* Mg3La4 (Cmmm, #65): rMS-RPBEl density of states N(E) averaged over approximately EF ± 0.4 eV 1.434 states/eV per atom
* Sc2CoAl4Ge2 (I4/mmm, #139), Cu dopant on a Ge site, site fraction 1/8: PET-OMat-S (machine-learned potential) energy of substitution 0.84 eV
* Na3InCl6 (R3), neutral Cl interstitial, 30-atom cell: DSH calculated width of the largest electronic gap close to EF 4.715 eV, calculated highest occupied to lowest unoccupied eigenvalue gap 4.715 eV, total magnetic moment per cell 1 Bohr magnetons, highest spin magnetic moment among all atomic sites 0.467 Bohr magnetons
* CaAu2GeS4 (I222): GGA-PBEsol average electron effective mass 0.30 m0
* (100) BaRhGe3 surface (I4mm, #107), 6.8 Å slab: LDA (remark: doubtful: it includes the strain energy of another functional's geometry) surface energy γ 1.07 J/m^2
* Zr3N2 (Immm, #71), neutral vacancy on the Zr sublattice (site 1 of 2), 35-atom simulation cell: r²SCAN average outward breathing displacement of the defect's nearest neighbours 0.073 Å, maximum host-atom displacement 0.075 Å
* (100) V2Pd surface (P4/nmm, #129), 5.9 Å slab: LDA density of states N(E) averaged over approximately EF ± 0.2 eV 1.286 states/eV per atom, spin polarisation of the electronic states near the Fermi level 27.21 %, highest spin magnetic moment among all atomic sites 1.997 Bohr magnetons
* ordered IrAsTe0.25Se0.75 (R3, #146): SCAN0 50th-percentile optical transition energy 5.509 eV
* GeSSe (Pccm, #49): r2SCAN+D3(BJ) atomic volume 27.6 A^3/atom
* ordered K1.75Li0.25O (P-43m, #215): r²SCAN hole conductivity effective mass (directional harmonic mean) 4.102 m0
* Cs2NaScH6, (110) slab, roughly 9 Å in thickness, outermost H sites occupied by F: GGA-PBEsol CBM depth below vacuum 2.45 eV
* Al2SnTe (I-42d, #122): r²SCAN modulus of rigidity (Hill average) 26.43 GPa, E_VRH 66.73 GPa, elastic stiffness coefficient c11 70.48 GPa, elastic stiffness coefficient c12 36.19 GPa, elastic stiffness coefficient c13 33.81 GPa, elastic stiffness coefficient c33 72.73 GPa
* Ti3Te2 (I4/mmm, #139), neutral vacancy on the Te sublattice, 45-atom simulation cell: optB86b-vdW density of states N(E) averaged over approximately EF ± 0.4 eV 0.934 states/eV per atom
* Cu2CdGeSSe3 (Cm): PET-OMat-S (machine-learned potential) E_f -0.36 eV atom⁻¹
* Na2RuF6 (P-31m): GGA-PBEsol density of states N(E) averaged over approximately EF ± 0.4 eV 0.457 states/eV per atom, spin polarisation of the electronic states near the Fermi level -99.70 %, highest spin magnetic moment among all atomic sites 1.263 Bohr magnetons
* Zn2Mo3O8 (P6_3mc, #186), Ta dopant on a Mo site, site fraction 1/6: GGA-PBEsol (remark: doubtful: this method may have relaxed the cell to another structure than the given one) energy of substitution -1.51 eV
* BaCoS2O8 (C2/m, #12), neutral He at an interstitial site, 36-site supercell, all Δμ = 0 relative to the elemental phases: GGA-PBEsol ΔEf 0.18 eV
* LaFeSi2 (Cmcm), (001) surface, 10.0 Å film: SCAN+rVV10 net magnetization 0.44 μB/atom
* (010) Sr3Mg2Au3Sn surface (Amm2, #38), 13.5 Å slab: GGA-PBEsol density of states N(E) averaged over approximately EF ± 0.2 eV 0.651 states/eV per atom
* La2Rh3CuGa4 (P-4m2, #115): HISS density of states N(E) averaged over approximately EF ± 0.4 eV 0.563 states/eV per atom
* (0001) MgAg4Al2 surface (R-3m, #166), 6.9 Å slab: r2SCAN+rVV10 (remark: doubtful: it includes the strain energy of another functional's geometry) surface energy γ 0.98 J/m^2
* (100) BaGa3Al surface (I4mm, #107), 13.6 Å slab: r2SCAN+SOC surface energy γ 0.77 J/m^2
* BaMnS2O8 (P321, #150), neutral vacancy on the O sublattice (3-fold site), 36-atom simulation cell: HSE total magnetic moment per cell 15 Bohr magnetons, highest spin magnetic moment among all atomic sites 4.430 Bohr magnetons
* InGa2Te4 (I-42m, #121): PET-OMAD-S (machine-learned potential) (remark: doubtful: it relaxed to a cell whose proportions differ from the given one's by over 8%) atomic volume 32.2 A^3/atom
* wolframite-type nickel molybdate, Fe dopant on a Mo site, site fraction 1/4: GGA-PBEsol (remark: not the ground state; doubtful: the moment doesn't fit the electron count, so bands are partly filled on this k-mesh) calculated highest occupied to lowest unoccupied eigenvalue gap 0.000 eV
* HfV6Ge6 (P6/mmm, #191): GGA-PBEsol elastic stiffness coefficient c44 119.7 GPa, Poisson's ratio from the Hill-averaged bulk and shear moduli 0.219, polycrystalline longitudinal sound velocity 6.384 km s⁻¹, S-wave velocity of the polycrystalline material 3.829 km s⁻¹, elastic-constant Debye temperature TD 516.7 K
* Hf4CN3 (P4/mmm, #123), neutral vacancy on the N sublattice (site 1 of 2), 32-atom simulation cell: r2SCAN+rVV10 density of states N(E) averaged over approximately EF ± 0.4 eV 0.291 states/eV per atom
* Rb2Mn3O4 (P-1, #2), Fe dopant on a Mn site (site 2 of 2), site fraction 1/12: HSE (remark: not the ground state) calculated width of the largest electronic gap close to EF 1.397 eV, calculated highest occupied to lowest unoccupied eigenvalue gap 1.397 eV, total magnetic moment per cell 59 Bohr magnetons, highest spin magnetic moment among all atomic sites 4.263 Bohr magnetons
* H3SeBr (R3m, #160): LDA (remark: doubtful: it relaxed to a cell whose proportions differ from the given one's by over 8%) atomic volume 14.8 A^3/atom
* HfOsAs (P-62m, #189): MACE-MPA-0 (machine-learned potential) E_f -0.57 eV atom⁻¹
* Cs4CuAgAs2 (C2/m, #12): optB88-vdW hole conductivity effective mass (directional harmonic mean) 1.083 m0
* (010) LaYNiCu surface (Amm2, #38), 3.8 Å slab: HSE (remark: doubtful) E_vac − EF 2.61 eV